HSE06 gives V_Ga near the SiO2/GaN(1-100) interface (interface 2, 6.2 Å into GaN, 4×N coordination) (remark: one site in one model; the defect moves or rebonds away from this site; this method missed its lab check) a +2/0 CTL referenced to the VBM of amorphous SiO2 of 2.19 eV and a CTL (+2/0) depth below the a-SiO2 CBM of 5.28 eV.

HSE06 gives a near-interface Si vacancy, SiO2 on the polar faces of 4H SiC, model no. 4 (6.4 Å deep in 4H-SiC from interface 2, SiO2 on the (000-1) C face, 4-fold C-coordinated site) (remark: one site in one model; this method missed its lab check) a -2/-3 CTL referenced to the VBM of amorphous SiO2 of 5.35 eV and a CTL (-2/-3) depth below the a-SiO2 CBM of 2.12 eV.

HSE06 predicts that a Si vacancy near the interface of SiO2 on Si(001) under 1.5% biaxial tension (2.1 Å into the Si from interface 1, at a site bonded to 4 Si) (remark: one site in one model; the defect moves or rebonds away from this site; includes a wider rearrangement of the stack; its rebonding leaves an atom further out short of a bond; this method missed its lab check) has a 0/-1 CTL referenced to the VBM of amorphous SiO2 of 4.14 eV and a CTL (0/-1) depth below the a-SiO2 CBM of 3.33 eV.

HSE06 predicts that a gallium vacancy near the interface of SiO2 with the two polar faces of Al0.25Ga0.75N (depth 3.9 Å in Al0.25Ga0.75N, interface 2 = N-polar (000-1) Al0.25Ga0.75N meeting SiO2, 4 N nearest neighbours) (remark: one site in one model; not converged with the cell's size; an unsure charge correction; this method missed its lab check) has a -2/-3 CTL referenced to the VBM of amorphous SiO2 of 3.14 eV and a CTL (-2/-3) depth below the a-SiO2 CBM of 4.34 eV.